Calculated properties

## trigonal Mg2SrS3 in No. 164, magnesium on the strontium site (Mg_Sr)
r2SCAN with HSE06 band edges results
transition level ε(+1/+2) measured from the VBM: 0.25 eV
transition level ε(+1/+2) measured down from the CBM: 3.29 eV
transition level ε(0/+1) measured from the VBM: 0.31 eV
transition level ε(0/+1) measured down from the CBM: 3.22 eV